Calculated properties

* non-crystalline Ga₂O₃, Ga atom (neighbours O at 1.87, 1.88, 1.89 and 2.28 Å; H at 1.69 Å; nearest metal Ga at 2.83 Å; 1.69 Å from the defect) at an O vacancy holding one H (charge 0; as H on metal; the missing O was bonded to 3 Ga; nearest metals Ga at 1.7 Å, Ga at 2.0 Å, Ga at 2.2 Å, Ga at 3.0 Å and Ga at 3.4 Å): HSE06 on r²SCAN geometries (remark: not checked against measurements; a learned potential made the glass; this method's Ga and In couplings were 30 to 70% too small in two measured radicals; the isotropic part lacks core polarization; this form is never the stable one in HSE06) isotropic hyperfine coupling a_iso of gallium-69 715 MHz, ⁶⁹Ga hyperfine tensor principal component with the smallest absolute value 687 MHz, principal value of A(⁶⁹Ga) with the second-largest magnitude 690 MHz, ⁶⁹Ga HFC tensor principal value of greatest magnitude 767 MHz
* InGaZnO₄ in a low-density amorphous state at 5.24 g/cm³, Ga atom (neighbours O at 1.81, 1.91 and 1.92 Å; nearest metal Zn at 2.75 Å; 1.82 Å from the defect) with the most spin in its sphere at an O vacancy (charge +1; the missing O was bonded to 2 Ga and 1 Zn; nearest metals Ga at 1.8 Å, Ga at 1.8 Å, Zn at 2.1 Å, Zn at 2.9 Å and Zn at 3.6 Å): r2SCAN (remark: not checked against measurements; a learned potential made the glass; the structure isn't a minimum in HSE06; this method's Ga and In couplings were 30 to 70% too small in two measured radicals; the isotropic part lacks core polarization; this form is never the stable one in HSE06) isotropic hyperfine coupling a_iso of gallium-69 2490 MHz, ⁶⁹Ga hyperfine tensor principal component with the smallest absolute value 2412 MHz, principal value of A(⁶⁹Ga) with the second-largest magnitude 2413 MHz, ⁶⁹Ga HFC tensor principal value of greatest magnitude 2644 MHz
* amorphous In-Ga oxide (In:Ga = 1:5), Ga atom (neighbours O at 1.82, 1.88, 1.88 and 1.88 Å; nearest metal Ga at 3.02 Å; 4.72 Å from the defect) at an O vacancy holding one H (charge 0; as H on metal; the missing O was bonded to 1 In and 2 Ga; nearest metals Ga at 1.9 Å, In at 2.1 Å, Ga at 2.1 Å, Ga at 3.1 Å and Ga at 3.6 Å): r2SCAN (remark: not checked against measurements; a learned potential made the glass; this method's Ga and In couplings were 30 to 70% too small in two measured radicals; the isotropic part lacks core polarization; this form is never the stable one in HSE06) isotropic hyperfine coupling a_iso of gallium-69 122 MHz, ⁶⁹Ga hyperfine tensor principal component with the smallest absolute value 117 MHz, principal value of A(⁶⁹Ga) with the second-largest magnitude 118 MHz, ⁶⁹Ga HFC tensor principal value of greatest magnitude 131 MHz
* amorphous 1:4:1 indium-gallium-zinc oxide, Ga atom (neighbours O at 1.83, 1.88, 1.89 and 2.00 Å; nearest metal Ga at 2.93 Å; 2.23 Å from the defect) at an O vacancy (charge +1; the missing O was bonded to 1 In and 2 Ga; nearest metals Ga at 1.7 Å, Ga at 2.2 Å, In at 2.5 Å, Ga at 3.1 Å and Ga at 3.4 Å): r2SCAN (remark: not checked against measurements; a learned potential made the glass; this method's Ga and In couplings were 30 to 70% too small in two measured radicals; the isotropic part lacks core polarization; this form is never the stable one in HSE06) isotropic hyperfine coupling a_iso of gallium-69 96.0 MHz, ⁶⁹Ga hyperfine tensor principal component with the smallest absolute value 87.0 MHz, principal value of A(⁶⁹Ga) with the second-largest magnitude 88.0 MHz, ⁶⁹Ga HFC tensor principal value of greatest magnitude 114 MHz
* amorphous oxide of Ga and Zn in the atomic ratio 1:5, metal with the most spin at an O vacancy (charge +1): r2SCAN (remark: not checked against measurements; a learned potential made the glass; this method's Ga and In couplings were 30 to 70% too small in two measured radicals; the isotropic part lacks core polarization; such forms are almost never the stable ones; some sites aren't minima in HSE06) isotropic ⁶⁹Ga hyperfine coupling (mean over 16 sites where that is Ga) 1301 MHz, isotropic ⁶⁹Ga hyperfine coupling (lowest of 16 sites where that is Ga) 454 MHz, isotropic ⁶⁹Ga hyperfine coupling (highest of 16 sites where that is Ga) 2019 MHz, scatter (1σ) of the isotropic ⁶⁹Ga hyperfine coupling (over 16 sites where that is Ga) 511 MHz
* amorphous oxide of Ga and Zn in the atomic ratio 5:1, Ga atom (neighbours O at 1.82, 1.84 and 1.91 Å; H at 1.62 Å; nearest metal Zn at 3.03 Å; 1.62 Å from the defect) at an O vacancy holding one H (charge 0; as H on metal; the missing O was bonded to 3 Ga; nearest metals Ga at 1.7 Å, Ga at 2.2 Å, Ga at 2.3 Å, Zn at 3.2 Å and Ga at 3.5 Å): HSE06 on r²SCAN geometries (remark: not checked against measurements; a learned potential made the glass; this method's Ga and In couplings were 30 to 70% too small in two measured radicals; the isotropic part lacks core polarization; this form is never the stable one in HSE06) isotropic hyperfine coupling a_iso of gallium-69 786 MHz, ⁶⁹Ga hyperfine tensor principal component with the smallest absolute value 756 MHz, principal value of A(⁶⁹Ga) with the second-largest magnitude 757 MHz, ⁶⁹Ga HFC tensor principal value of greatest magnitude 845 MHz
* amorphous oxide of Ga and Zn in the atomic ratio 1:1, Ga atom (neighbours O at 1.82, 1.85 and 1.94 Å; H at 1.64 Å; nearest metal Ga at 2.92 Å; 1.64 Å from the defect) at an O vacancy holding one H (charge 0; as H on metal; the missing O was bonded to 2 Ga and 1 Zn; nearest metals Ga at 1.8 Å, Zn at 2.0 Å, Ga at 2.9 Å, Zn at 3.0 Å and Zn at 3.1 Å): LAK on r²SCAN geometries (remark: not checked against measurements; a learned potential made the glass; the isotropic part lacks core polarization; this form is never the stable one in HSE06) isotropic hyperfine coupling a_iso of gallium-69 112 MHz, ⁶⁹Ga hyperfine tensor principal component with the smallest absolute value 105 MHz, principal value of A(⁶⁹Ga) with the second-largest magnitude 106 MHz, ⁶⁹Ga HFC tensor principal value of greatest magnitude 126 MHz
* amorphous 1:3:6 indium-gallium-zinc oxide, Ga atom (neighbours O at 1.79, 1.84 and 1.87 Å; nearest metal Ga at 2.62 Å; 2.55 Å from the defect) with the most spin in its sphere at an O vacancy (charge +1; the missing O was bonded to 1 Ga and 3 Zn; nearest metals Zn at 2.1 Å, Zn at 2.2 Å, Zn at 2.5 Å, Ga at 2.5 Å and Ga at 3.1 Å): LAK on r²SCAN geometries (remark: not checked against measurements; a learned potential made the glass; the isotropic part lacks core polarization; this form is never the stable one in HSE06) isotropic hyperfine coupling a_iso of gallium-69 992 MHz, ⁶⁹Ga hyperfine tensor principal component with the smallest absolute value 914 MHz, principal value of A(⁶⁹Ga) with the second-largest magnitude 920 MHz, ⁶⁹Ga HFC tensor principal value of greatest magnitude 1143 MHz
* amorphous 1:3:2 indium-gallium-zinc oxide, Ga atom (neighbours O at 1.78, 1.80 and 1.86 Å; nearest metal Ga at 2.97 Å; 1.76 Å from the defect) at an O vacancy (charge +1; the missing O was bonded to 1 In and 3 Ga; nearest metals Ga at 1.6 Å, Ga at 1.8 Å, Ga at 2.3 Å, In at 2.4 Å and Ga at 3.2 Å): r2SCAN (remark: not checked against measurements; a learned potential made the glass; this method's Ga and In couplings were 30 to 70% too small in two measured radicals; the isotropic part lacks core polarization; this form is never the stable one in HSE06) isotropic hyperfine coupling a_iso of gallium-69 599 MHz, ⁶⁹Ga hyperfine tensor principal component with the smallest absolute value 548 MHz, principal value of A(⁶⁹Ga) with the second-largest magnitude 551 MHz, ⁶⁹Ga HFC tensor principal value of greatest magnitude 698 MHz
* amorphous 1:2:1 indium-gallium-zinc oxide, Ga atom (neighbours O at 1.85, 1.91 and 1.93 Å; nearest metal Zn at 2.96 Å; 1.78 Å from the defect) with the most spin in its sphere at an O vacancy (charge +1; the missing O was bonded to 1 In and 2 Ga; nearest metals Ga at 1.8 Å, Ga at 2.3 Å, In at 3.3 Å, In at 3.3 Å and Ga at 3.5 Å): LAK on r²SCAN geometries (remark: not checked against measurements; a learned potential made the glass; the isotropic part lacks core polarization; this form is never the stable one in HSE06) isotropic hyperfine coupling a_iso of gallium-69 3693 MHz, ⁶⁹Ga hyperfine tensor principal component with the smallest absolute value 3608 MHz, principal value of A(⁶⁹Ga) with the second-largest magnitude 3609 MHz, ⁶⁹Ga HFC tensor principal value of greatest magnitude 3861 MHz
* amorphous 2:1:2 indium-gallium-zinc oxide, Ga atom (neighbours O at 1.83, 1.88 and 1.89 Å; nearest metal Zn at 2.84 Å; 1.58 Å from the defect) with the most spin in its sphere at an O vacancy (charge +1; the missing O was bonded to 1 In and 2 Ga; nearest metals Ga at 1.6 Å, Ga at 2.0 Å, In at 2.5 Å, Zn at 3.4 Å and Zn at 3.5 Å): r2SCAN (remark: not checked against measurements; a learned potential made the glass; the structure isn't a minimum in HSE06; it may ionize in a larger cell; this method's Ga and In couplings were 30 to 70% too small in two measured radicals; the isotropic part lacks core polarization; this form is never the stable one in HSE06) isotropic hyperfine coupling a_iso of gallium-69 2706 MHz, ⁶⁹Ga hyperfine tensor principal component with the smallest absolute value 2627 MHz, principal value of A(⁶⁹Ga) with the second-largest magnitude 2628 MHz, ⁶⁹Ga HFC tensor principal value of greatest magnitude 2863 MHz
* amorphous 1:1:4 indium-gallium-zinc oxide, Ga atom (neighbours O at 1.92, 1.94, 1.94 and 2.03 Å; nearest metal Zn at 2.80 Å; 1.77 Å from the defect) with the most spin in its sphere at an O vacancy (charge +1; the missing O was bonded to 1 In, 1 Ga and 2 Zn; nearest metals Ga at 1.8 Å, Zn at 2.2 Å, In at 2.5 Å, Zn at 2.6 Å and Zn at 3.2 Å): r2SCAN (remark: not checked against measurements; a learned potential made the glass; this method's Ga and In couplings were 30 to 70% too small in two measured radicals; the isotropic part lacks core polarization; this form is never the stable one in HSE06) isotropic hyperfine coupling a_iso of gallium-69 1650 MHz, ⁶⁹Ga hyperfine tensor principal component with the smallest absolute value 1599 MHz, principal value of A(⁶⁹Ga) with the second-largest magnitude 1602 MHz, ⁶⁹Ga HFC tensor principal value of greatest magnitude 1749 MHz
* amorphous 3:2:1 indium-gallium-zinc oxide, Ga atom (neighbours O at 1.79, 1.83 and 1.87 Å; nearest metal Ga at 2.73 Å; 1.84 Å from the defect) with the most spin in its sphere at an O vacancy (charge +1; the missing O was bonded to 2 In and 2 Ga; nearest metals Ga at 1.8 Å, Ga at 1.9 Å, In at 2.2 Å, In at 2.4 Å and Ga at 3.5 Å): HSE06 on r²SCAN geometries (remark: not checked against measurements; a learned potential made the glass; this method's Ga and In couplings were 30 to 70% too small in two measured radicals; the isotropic part lacks core polarization; this form is never the stable one in HSE06) isotropic hyperfine coupling a_iso of gallium-69 770 MHz, ⁶⁹Ga hyperfine tensor principal component with the smallest absolute value 708 MHz, principal value of A(⁶⁹Ga) with the second-largest magnitude 715 MHz, ⁶⁹Ga HFC tensor principal value of greatest magnitude 886 MHz
* amorphous In-Ga-Zn oxide (In:Ga:Zn = 1:1:2), Ga atom (neighbours O at 1.83, 1.85, 1.86 and 1.94 Å; nearest metal Zn at 2.87 Å; 4.58 Å from the defect) at an O vacancy (charge +1; the missing O was bonded to 1 In, 1 Ga and 2 Zn; nearest metals Zn at 1.8 Å, Ga at 1.9 Å, In at 2.2 Å, Zn at 2.4 Å and In at 3.4 Å): LAK on r²SCAN geometries (remark: not checked against measurements; a learned potential made the glass; it may ionize in a larger cell; the isotropic part lacks core polarization; this form is never the stable one in HSE06) isotropic hyperfine coupling a_iso of gallium-69 109 MHz, ⁶⁹Ga hyperfine tensor principal component with the smallest absolute value 106 MHz, principal value of A(⁶⁹Ga) with the second-largest magnitude 107 MHz, ⁶⁹Ga HFC tensor principal value of greatest magnitude 115 MHz
* amorphous In-Ga oxide (In:Ga = 3:1), Ga atom (neighbours O at 1.81, 1.88 and 1.89 Å; nearest metal Ga at 3.29 Å; 1.84 Å from the defect) with the most spin in its sphere at an O vacancy (charge +1; the missing O was bonded to 2 In and 2 Ga; nearest metals Ga at 1.8 Å, Ga at 2.2 Å, In at 2.5 Å, In at 2.6 Å and In at 3.6 Å): HSE06 on r²SCAN geometries (remark: not checked against measurements; a learned potential made the glass; it may ionize in a larger cell; this method's Ga and In couplings were 30 to 70% too small in two measured radicals; the isotropic part lacks core polarization; this form is never the stable one in HSE06) isotropic hyperfine coupling a_iso of gallium-69 2331 MHz, ⁶⁹Ga hyperfine tensor principal component with the smallest absolute value 2259 MHz, principal value of A(⁶⁹Ga) with the second-largest magnitude 2261 MHz, ⁶⁹Ga HFC tensor principal value of greatest magnitude 2472 MHz
* amorphous oxide of Ga and Zn in the atomic ratio 2:1, Ga atom (neighbours O at 1.82, 1.95, 1.96, 2.01 and 2.10 Å; nearest metal Ga at 3.00 Å; 5.12 Å from the defect) at an O vacancy (charge +1; the missing O was bonded to 3 Ga; nearest metals Ga at 1.7 Å, Ga at 2.4 Å, Zn at 3.3 Å, Zn at 3.4 Å and Ga at 3.5 Å): HSE06 on r²SCAN geometries (remark: not checked against measurements; a learned potential made the glass; this method's Ga and In couplings were 30 to 70% too small in two measured radicals; the isotropic part lacks core polarization; this form is never the stable one in HSE06) isotropic hyperfine coupling a_iso of gallium-69 17.7 MHz, ⁶⁹Ga hyperfine tensor principal component with the smallest absolute value 17.1 MHz, principal value of A(⁶⁹Ga) with the second-largest magnitude 17.1 MHz, ⁶⁹Ga HFC tensor principal value of greatest magnitude 18.8 MHz
* amorphous 2:3:1 indium-gallium-zinc oxide, Ga atom (neighbours O at 1.82, 1.83, 1.88 and 1.91 Å; H at 2.19 Å; nearest metal Ga at 3.06 Å; 2.19 Å from the defect) at interstitial H (charge 0; as H on metal; nearest metals Zn at 1.8 Å, Ga at 2.2 Å, In at 2.5 Å, Ga at 3.2 Å and Ga at 3.4 Å): HSE06 on r²SCAN geometries (remark: a learned potential made the glass; the structure isn't a minimum in HSE06; this method's Ga and In couplings were 30 to 70% too small in two measured radicals; the isotropic part lacks core polarization; this form is never the stable one in HSE06) isotropic hyperfine coupling a_iso of gallium-69 -76.8 MHz, ⁶⁹Ga hyperfine tensor principal component with the smallest absolute value -67.9 MHz, principal value of A(⁶⁹Ga) with the second-largest magnitude -80.3 MHz, ⁶⁹Ga HFC tensor principal value of greatest magnitude -82.2 MHz
* amorphous In-Ga-Zn oxide (In:Ga:Zn = 4:1:1), Ga atom (neighbours O at 1.82, 1.83 and 1.88 Å; nearest metal Ga at 2.98 Å; 2.65 Å from the defect) with the most spin in its sphere at an O vacancy holding one H (charge 0; as H on metal; the missing O was bonded to 3 In and 1 Ga; nearest metals In at 2.1 Å, In at 2.4 Å, Ga at 2.6 Å, In at 3.0 Å and In at 3.0 Å): LAK on r²SCAN geometries (remark: not checked against measurements; a learned potential made the glass; the isotropic part lacks core polarization; this form is never the stable one in HSE06) isotropic hyperfine coupling a_iso of gallium-69 1890 MHz, ⁶⁹Ga hyperfine tensor principal component with the smallest absolute value 1809 MHz, principal value of A(⁶⁹Ga) with the second-largest magnitude 1811 MHz, ⁶⁹Ga HFC tensor principal value of greatest magnitude 2050 MHz
* amorphous oxide of In and Ga in the atomic ratio 1:1, Ga atom (neighbours O at 1.83, 1.84 and 1.87 Å; H at 1.98 Å; nearest metal Ga at 2.92 Å; 1.98 Å from the defect) with the most spin in its sphere at an O vacancy holding two H (charge +1; as H2; the missing O was bonded to 3 Ga; nearest metals Ga at 1.8 Å, Ga at 2.2 Å, Ga at 2.3 Å, Ga at 3.3 Å and In at 3.4 Å): HSE06 on r²SCAN geometries (remark: not checked against measurements; a learned potential made the glass; it may ionize in a larger cell; this method's Ga and In couplings were 30 to 70% too small in two measured radicals; the isotropic part lacks core polarization; this form is never the stable one in HSE06) isotropic hyperfine coupling a_iso of gallium-69 1274 MHz, ⁶⁹Ga hyperfine tensor principal component with the smallest absolute value 1224 MHz, principal value of A(⁶⁹Ga) with the second-largest magnitude 1225 MHz, ⁶⁹Ga HFC tensor principal value of greatest magnitude 1375 MHz
* amorphous oxide of In and Ga in the atomic ratio 1:2, Ga atom (neighbours O at 1.82, 1.82 and 1.86 Å; nearest metal In at 2.82 Å; 1.54 Å from the defect) at an O vacancy (charge +1; the missing O was bonded to 1 In and 2 Ga; nearest metals Ga at 1.5 Å, Ga at 2.1 Å, In at 2.2 Å, Ga at 3.4 Å and Ga at 3.4 Å): LAK on r²SCAN geometries (remark: not checked against measurements; a learned potential made the glass; the isotropic part lacks core polarization; this form is never the stable one in HSE06) isotropic hyperfine coupling a_iso of gallium-69 788 MHz, ⁶⁹Ga hyperfine tensor principal component with the smallest absolute value 722 MHz, principal value of A(⁶⁹Ga) with the second-largest magnitude 727 MHz, ⁶⁹Ga HFC tensor principal value of greatest magnitude 915 MHz